Computed values

fcc palladium, ε_biax = -3% in the (110) plane by GFN1-xTB (tight binding) => E_strained − E_unstrained 6.290 meV atom⁻¹, mean biaxial stress (tension positive) -2.936 GPa
layered lithium cobalt oxide in R-3m, #166, uniaxial [0001] strain of +3% by revPBE => E_strained − E_unstrained 4.219 meV atom⁻¹, uniaxial stress (+ tensile, − compressive) 5.641 GPa
NbW2MoS8 in P3m1, +1% biaxial strain in the (0001) plane by PBE+D3(BJ) => E_strained − E_unstrained 2.818 meV atom⁻¹, mean biaxial stress (tension positive) 2.717 GPa
alumotantite (aluminum tantalate), ε_biax = -2% in the (100) plane by PBE => E_strained − E_unstrained 10.73 meV atom⁻¹, mean biaxial stress (tension positive) -8.214 GPa
wurtzite indium antimonide, ε_biax = -0.8% in the (0001) plane by PBE => E_strained − E_unstrained 1.186 meV atom⁻¹, mean biaxial stress (tension positive) -0.671 GPa
indium bismuthide (InBi) in Immm, #71, uniaxial [100] strain of -0.5% by MACE-MPA-0 (machine-learned potential) => E_strained − E_unstrained 0.115 meV atom⁻¹, uniaxial stress (+ tensile, − compressive) -0.244 GPa
barium sulfide (BaS) in P6₃/mmc, #194, uniaxial [1-100] strain of +1.6% by PBEsol => E_strained − E_unstrained 1.282 meV atom⁻¹, uniaxial stress (+ tensile, − compressive) 0.861 GPa
MoN₄Ti₂V in Cm, #8, +3.6% equibiaxial strain in (010), other strain components zero by PET-MAD-S 1.6 (machine-learned potential) => E_strained − E_unstrained 40.83 meV atom⁻¹, mean biaxial stress (tension positive) 17.21 GPa
SRO (SrRuO₃) in I4/mcm, #140, +2.4% equibiaxial strain in (001), other strain components zero by MACE-MPA-0 (machine-learned potential) => E_strained − E_unstrained 14.45 meV atom⁻¹, mean biaxial stress (tension positive) 7.271 GPa
3C-germanium carbide, uniaxial [111] strain of +3.6%, laterally clamped by PET-OMAD-S (machine-learned potential) => E_strained − E_unstrained 18.85 meV atom⁻¹, uniaxial stress (+ tensile, − compressive) 13.62 GPa
ordered CdTe₀.₇₅Se₀.₂₅ in P-43m, #215, ε_biax = -1.5% in the (111) plane by LDA => E_strained − E_unstrained 3.941 meV atom⁻¹, mean biaxial stress (tension positive) -1.245 GPa
ordered Mg₀.₅Hg₀.₅S in R3m, #160, uniaxial [11-20] strain of -2.4% by PET-MAD-S 1.6 (machine-learned potential) => E_strained − E_unstrained 2.033 meV atom⁻¹, uniaxial stress (+ tensile, − compressive) -1.090 GPa